DFT results

Crystal  Case  Theory  Remark  Nuclear quadrupole coupling constant C_Q of ¹⁷O [MHz]  η_Q
non-crystalline InGaZnO4  O atom (bonded to 1 In and 2 Ga; 3.12 Å from the defect) at an O vacancy holding one H (charge -1; as H on metal; the missing O was bonded to 1 In, 1 Ga and 2 Zn; nearest metals Ga at 2.0 Å, In at 2.1 Å, Zn at 2.3 Å, Zn at 2.4 Å and In at 3.6 Å)  r²SCAN  such values missed their lab check; a learned potential made the glass; it may ionize in a larger cell; metals trap two of the electrons, and in HSE06 such forms are almost never as stable as charge +1  5.40  0.29